Calculated properties

| Compound | Symmetry | Case | Theory | Remark | Result |
|---|---|---|---|---|---|
| tetragonal Y₄InSe₂S | I4/mmm | - | HSE06 | - | formation energy -1.68 eV per atom |
| rhombohedral YSc₂Pd₄In | R3̄m | Gd incorporated on the Y sublattice, 1 out of 4 | HSE06 | - | substitution energy 0.35 eV |
| tetragonal Y₄Ga₂N | I4/mmm | (001) face, 7.4 Å thick film | PBEsol | - | surface energy 0.79 J/m² |
| PdNi | P3m1 | (11-20) surface, 4.0 Å film | r2SCAN | - | magnetic moment 0.64 μB per atom |
| orthorhombic YSc₂Hf₃Ir₆ | Immm | - | HSE06 | - | density of states within about 0.4 eV of the Fermi level 0.345 states/eV per atom; energy of mixing from ScHfIr2 and YHfIr2 in the I4/mmm structure 3.886 meV/atom |
| HfPt2O6 | P-31m | - | r2SCAN | doubtful | hole mass (harmonic mean over directions) 2.168 m_e |
| monoclinic PbSn₅Te₆ | C2/m | - | SCAN | doubtful: the gap is so narrow that the bands may be crossed or inverted | calculated band gap 0.11 eV |
| trigonal CdHgS₂ | P3m1 | (112̄0) face, 8.3 Å thick film | r2SCAN | doubtful: it includes the strain energy of another functional's geometry | surface energy 0.32 J/m² |
| rhombohedral BaLa₂Pt | R3̄m | neutral La vacancy defect, 28-atom supercell, elemental reference states | PBEsol | - | formation energy 1.97 eV |
| orthorhombic Ag₂CuPS₄ | Aem2 | - | PBEsol | - | volume 19.3 Å³ per atom |
| tetragonal Zr₃PdZn₂ | P4/mmm | - | r2SCAN | - | lattice constant a 3.332 Å; lattice constant c 9.941 Å |
| pyrite-type PdN2 | Pa-3 | Ag substituting for Pd, 1 in 8 | HSE06 | doubtful: the k-points may have missed a band edge, or a crossing of bands | calculated widest gap near the Fermi level 0.435 eV |
| tetragonal Na₂TlPS₄ | I4̄2m | (100) face, 3.5 Å thick film | LDA | - | electron affinity 3.88 eV |
| RaFAt | P4/nmm | O substituting for F, 1 in 8 | r2SCAN | - | net spin moment of the cell 1 μB; largest spin moment on one atom 0.759 μB |
| Sc5AlN6 | Cmmm | (010) surface, 6.6 Å film | HSE06 | - | electron affinity 2.15 eV |
| tetragonal MgZn₂Al₂ | I4/mmm | (100) face, 9.7 Å thick film | HSEsol | doubtful | density of states within about 0.2 eV of the Fermi level 0.313 states/eV per atom |